Simulation summary

TaMoSe2S2 (P-6m2) by r2SCAN+rVV10 → G 32.0 GPa, Young modulus 79.9 GPa, ν 0.25, density 6.87 g cm⁻³, bulk modulus 40.2 GPa, universal anisotropy index A^U 5.7
C18H17BrOTi (P-1) by r2SCAN+rVV10 → average Bader charge of Ti 1.76 e, average Bader charge of H 0.07 e, average Bader charge of C -0.06 e, average Bader charge of O -1.18 e, average Bader charge of Br -0.68 e
NiCo2SiO4 (Cm) by r2SCAN+U → hole mass along an axis tilted 7° from [101] 1.3 m_e, hole effective mass along b 8.2 m_e, hole mass along an axis tilted 9° from [10−1] 12 m_e
Co3CuGa4 (P4/mmm) by DFT (r2SCAN) → average Bader volume of Co 12.0 Å3, average Bader volume of Cu 12.6 Å3, average Bader volume of Ga 11.9 Å3
LiCa2CoH6 (Fm-3m) by DFT (r2SCAN) → site-averaged Co spin moment (incl. induced contributions) 1.89 μB
BiTe2Br4 (P-1) by r2SCAN+rVV10 → Te 5p-band center vs. VBM (occupied states) -2.33 eV, 4p orbital population per Br atom (occupied states) 5.4, Br 4p-band center vs. VBM (occupied states) -1.65 eV
Sr2ScTaO6 (C2/m) by r2SCAN shifted to the HSE06 gap → refractive index along the b axis at 589 nm 2.04, index of refraction for 589 nm light polarized perpendicular to the bc-plane 2.04, refractive index for 589 nm light polarised parallel to the c-axis 2.05
Co5Pt4 (I4/mmm) by DFT (r2SCAN) → CIE L* 86, a* (CIELAB colour) 0.00, color parameter b* 2, metric chroma C*ab 2